Computed values

Calculations on a single Ni adatom on Mo(100) with r2SCAN+rVV10 (remark: this method missed its lab check on metal adatoms; the slab's magnetism may be an artefact) yield an adsorption energy from the free atom (negative if bound) of -4.861 eV.

Calculations on a single V adatom on clean InP(110) with rev-vdW-DF2 (remark: the same calculation in r2SCAN+rVV10 missed its lab check on metal adatoms; the adatom is metastable, as it's lower once it enters or rearranges the surface; it lies within the top layers, so is no ordinary adatom; functionals disagree on its spin) yield an adsorption energy from the free atom (negative if bound) of -3.488 eV.

Calculations on a lone germanium adatom on bare cubic-phase TaN(100) with a distorted structure with r2SCAN+rVV10 (remark: not checked against measurements; the slab's magnetism may be an artefact; a soft, vacancy-free slab, unlike the real crystal) yield an adsorption energy from the free atom (negative if bound) of -4.044 eV.

With rev-vdW-DF2, we obtain for a single W adatom on bare TiN(111), ending in Ti (remark: the same calculation in r2SCAN+rVV10 missed its lab check on metal adatoms; the program warned about an electronic state) an adsorption energy from the free atom (negative if bound) of -6.159 eV.

Calculations on a single Os adatom on Cu(110) with r2SCAN+rVV10 (remark: this method missed its lab check on metal adatoms; the adatom is metastable, as it's lower once it enters or rearranges the surface) yield an adsorption energy from the free atom (negative if bound) of -5.149 eV.

Calculations on a chromium adatom on niobium (110) with RPBE (remark: the same calculation in r2SCAN+rVV10 missed its lab check on metal adatoms) yield an adsorption energy from the free atom (negative if bound) of -2.516 eV.

Calculations on a lone Pt adatom on biaxially stretched single-layer MoS2 (1.5% tensile strain) with HSE06+D3(BJ)//r2SCAN+rVV10 (remark: the same calculation in r2SCAN+rVV10 missed its lab check on metal adatoms) yield an adsorption energy from the free atom (negative if bound) of -3.098 eV.

Calculations on a lone Mo adatom on biaxially stretched single-layer WS2 (1.5% tensile strain) with HSE06+D3(BJ)//r2SCAN+rVV10 (remark: the same calculation in r2SCAN+rVV10 missed its lab check on metal adatoms; the adatom is metastable, as it's lower once it enters or rearranges the surface; functionals disagree on its spin) yield an adsorption energy from the free atom (negative if bound) of -1.065 eV.

Calculations on a single S adatom on Pd(100) with r2SCAN+rVV10 (remark: not checked against measurements; the slab's magnetism may be an artefact) yield an adsorption energy from the free atom (negative if bound) of -5.827 eV.

Calculations on an isolated Cr adatom on clean β-Mo2N(001) with RPBE (remark: the same calculation in r2SCAN+rVV10 missed its lab check on metal adatoms) yield an adsorption energy from the free atom (negative if bound) of -1.971 eV.

Calculations on the Cl adatom on single-layer 1T-HfS2 with r2SCAN+rVV10 (remark: not checked against measurements) yield an adsorption energy from the free atom (negative if bound) of -0.749 eV.

With PBEsol, we obtain for an individual V atom on the (111) surface of Au (remark: the same calculation in r2SCAN+rVV10 missed its lab check on metal adatoms) an adsorption energy from the free atom (negative if bound) of -3.518 eV.